Crystal, Space group, Case, Functional, Remark, Result
In₂GaAlAs₄, Pmm2, -, r2SCAN+D3(BJ), -, V/N 25.1 Å³ per atom
AgNi₃Al₄, P4/mmm, -, r2SCAN, -, V/N 12.8 Å³ per atom
ordered Ta₀.₅Nb₀.₅P, Imm2, sheared by +4.5% between the [010] and [100] axes, PBE, -, mean nearest-neighbour distance 2.496 Å; d_min(Ta–first shell) 2.496 Å; first-shell Ta bond distance (max.) 2.596 Å
TiAu2, I4/mmm, -, MACE-MPA-0 (machine-learned potential), without LO-TO splitting, maximum zone-center phonon frequency (no LO-TO splitting) 201 cm-1
W₂Si, Ibam, -, r2SCAN, -, V/N 14.4 Å³ per atom
ThFe₂, Fd3̄m, FM state, r2SCAN, doubtful: it includes the strain energy of another functional's geometry, ΔE_f 0.16 eV/atom
Hf₂TiVO₈, Cm, under biaxial strain of -2% in the (100) plane, r2SCAN, -, first-shell V bond distance (max.) 2.174 Å; ε_⊥ (normal to the (100) plane) 1.838 %
CdSe₂O₅, C2/c, -, PBE+D3(BJ), -, electron band mass 0.86 m_0